DFT results

Within DFT-r2SCAN, a neutral N interstitial in VMnGaC in P-3m1 (32-atom cell, from the pure elements) is found to have a defect formation enthalpy ΔH_f of 1.54 eV.
A neutral Ni-on-Ta antisite in TaNiSi in Pnma (24-atom cell, from the pure elements) was studied in DFT-r2SCAN, where its defect formation enthalpy ΔH_f equals 1.57 eV.
Within DFT-HSE06, a neutral aluminum-on-gallium antisite defect (site 3 of 3) in AlGaPSb in P3m1 (48-atom simulation cell, with respect to the elemental phases) (remark: doubtful: it includes the strain energy of another functional's geometry) is found to have a defect formation enthalpy ΔH_f of -0.15 eV.
Within DFT-HSE06, the neutral nitrogen interstitial in Ba3CaIr2O9 in P-3m1 (30-atom simulation cell, with respect to the elemental phases) (remark: doubtful: it includes the strain energy of another functional's geometry) is found to have a defect formation enthalpy ΔH_f of 2.64 eV.
A neutral native tellurium interstitial in AsLa4Te7 in P-4m2 (24-atom simulation cell, with respect to the elemental phases) was studied in r²SCAN-L (remark: doubtful: it includes the strain energy of another functional's geometry), where its defect formation enthalpy ΔH_f equals 3.51 eV.
Within DFT-PBEsol, the neutral iridium vacancy in Ca3GaIr2 in R-3c (24-atom simulation cell, with respect to the elemental phases) is found to have a defect formation enthalpy ΔH_f of 1.11 eV.
The neutral tin vacancy in Pb3SSe3Sn in Amm2 (32-atom simulation cell, with respect to the elemental phases) was studied in MS-PBEl (remark: doubtful: it includes the strain energy of another functional's geometry), where its defect formation enthalpy ΔH_f equals 1.06 eV.
Within r²SCAN+rVV10, the neutral yttrium vacancy (4-fold site) in CaS8SrY4 in R3m (28-atom simulation cell, with respect to the elemental phases) (remark: doubtful: the cells may differ in a second way, such as a distortion that only some of them made, so their differences needn't come from the stated change) is found to have a defect formation enthalpy ΔH_f of 8.23 eV.
Within r²SCAN+SOC, a neutral S-on-W antisite in K3WS4 in I-43m (32-atom cell, from the pure elements) is found to have a defect formation enthalpy ΔH_f of 3.02 eV.
Within revTPSS, the neutral phosphorus vacancy (site 3 of 5) in AlAsB5P5 in Pm (24-atom simulation cell, with respect to the elemental phases) (remark: doubtful: it includes the strain energy of another functional's geometry) is found to have a defect formation enthalpy ΔH_f of 3.67 eV.
The neutral palladium vacancy (next to 8 Pd and 4 Zr) in GaPd6Zr in P4/mmm (32-atom simulation cell, with respect to the elemental phases) was studied in DFT-r2SCAN, where its defect formation enthalpy ΔH_f equals 1.99 eV.
The neutral nitrogen vacancy (site 2 of 4) in N6NbTi4Zr in P2/m (24-atom simulation cell, with respect to the elemental phases) was studied in LAK (remark: doubtful: it includes the strain energy of another functional's geometry), where its defect formation enthalpy ΔH_f equals 2.12 eV.
The neutral gallium vacancy (next to 1 In, 2 Se and 1 Te) in a sheet of GaIn2Se2Te (36-atom simulation cell, with respect to the elemental phases) was studied in DFT-r2SCAN, where its defect formation enthalpy ΔH_f equals 2.15 eV.
Within DFT-PBEsol, a neutral hafnium-on-magnesium antisite defect (site 1 of 3) in Au6HfMg5 in P-1 (24-atom simulation cell, with respect to the elemental phases) is found to have a defect formation enthalpy ΔH_f of 0.50 eV.
Within SevenNet-0 (machine-learned potential), a neutral palladium-on-niobium antisite defect in Cr2NbPd9 in P4/mmm (48-atom simulation cell, with respect to the elemental phases) is found to have a defect formation enthalpy ΔH_f of 1.31 eV.
Within DFT (LDA), a neutral H interstitial in Mo2S3Te in P2/m (24-atom cell, from the pure elements) (remark: doubtful: it includes the strain energy of another functional's geometry) is found to have a defect formation enthalpy ΔH_f of 0.90 eV.
Within DFT-HSE06, the neutral phosphorus vacancy (site 4 of 4) in AlIn6P7 in Cm (28-atom simulation cell, with respect to the elemental phases) (remark: doubtful: it includes the strain energy of another functional's geometry) is found to have a defect formation enthalpy ΔH_f of 3.56 eV.
The neutral oxygen interstitial in Pt2S3Se3Ta in P3m1 (36-atom simulation cell, with respect to the elemental phases) was studied in optB88-vdW (remark: doubtful: it includes the strain energy of another functional's geometry), where its defect formation enthalpy ΔH_f equals -1.18 eV.
Within DFT-r2SCAN, a neutral Pd vacancy in Mg4Pd3 in R-3 (28-atom cell, Mg-rich) is found to have a defect formation enthalpy ΔH_f of 0.18 eV.
Within r²SCAN+D3(BJ), the neutral fluorine vacancy (site 4 of 6) in AuF12Sb2 in P-1 (30-atom simulation cell, with respect to the elemental phases) (remark: doubtful: it includes the strain energy of another functional's geometry) is found to have a defect formation enthalpy ΔH_f of 2.70 eV.
A neutral Zr vacancy in SrZrPd2 in P4/mmm (32-atom cell, from the pure elements) was studied in DFT-PBEsol, where its defect formation enthalpy ΔH_f equals 2.93 eV.
Within DFT-PBEsol, the neutral zinc vacancy (next to 1 Ti, 6 Zn and 7 Zr) in TiZn6Zr5 in Cmmm (36-atom simulation cell, with respect to the elemental phases) is found to have a defect formation enthalpy ΔH_f of 1.77 eV.
Within DFT-HSE06, a neutral yttrium-on-tin antisite defect in La3Sn3Y2 in P6_3/mcm (32-atom simulation cell, with respect to the elemental phases) (remark: doubtful: it includes the strain energy of another functional's geometry) is found to have a defect formation enthalpy ΔH_f of 3.30 eV.
The neutral bismuth vacancy in Bi3Ga3Zr10 in P-62m (32-atom simulation cell, with respect to the elemental phases) was studied in PET-MAD-S 1.6 (machine-learned potential), where its defect formation enthalpy ΔH_f equals 2.95 eV.
The neutral iridium vacancy in CaGeIr2Ti in I-4m2 (25-atom simulation cell, with respect to the elemental phases) was studied in PET-OMAD-S (machine-learned potential), where its defect formation enthalpy ΔH_f equals 2.27 eV.
A neutral Pb vacancy (site 3 of 3) in Pb5Sn2S7 in P-1 (28-atom cell, from the pure elements) was studied in DFT (LDA) (remark: doubtful: it includes the strain energy of another functional's geometry), where its defect formation enthalpy ΔH_f equals 1.84 eV.
Within r²SCAN+D3(BJ), a neutral S vacancy (site 4 of 5) in Ti2Mo2S5Se3 in P3m1 (36-atom cell, from the pure elements) is found to have a defect formation enthalpy ΔH_f of 3.63 eV.
Within DFT-PBEsol, a neutral Ca interstitial in CaScIn6 in P4/mmm (32-atom cell, from the pure elements) is found to have a defect formation enthalpy ΔH_f of 2.18 eV.
A neutral native gallium interstitial in AsGa2In4N5 in P1 (24-atom simulation cell, with respect to the elemental phases) was studied in r²SCAN+SOC (remark: doubtful: it includes the strain energy of another functional's geometry), where its defect formation enthalpy ΔH_f equals 3.06 eV.
Within r²SCAN+SOC, a neutral Pd vacancy (site 1 of 3) in Sr2Pd4SnSb3 in P-4m2 (30-atom cell, from the pure elements) (remark: doubtful: it includes the strain energy of another functional's geometry) is found to have a defect formation enthalpy ΔH_f of 1.13 eV.
A neutral palladium-on-bismuth antisite defect (site 3 of 3) in AgBi4Pd3Sr2 in P-4m2 (30-atom simulation cell, with respect to the elemental phases) was studied in PET-MAD-S 1.6 (machine-learned potential), where its defect formation enthalpy ΔH_f equals 1.28 eV.
Within DFT-r2SCAN, the neutral platinum vacancy (next to 3 In and 3 Pt) in Ba2InPt4Sn in P-3m1 (32-atom simulation cell, with respect to the elemental phases) is found to have a defect formation enthalpy ΔH_f of 0.84 eV.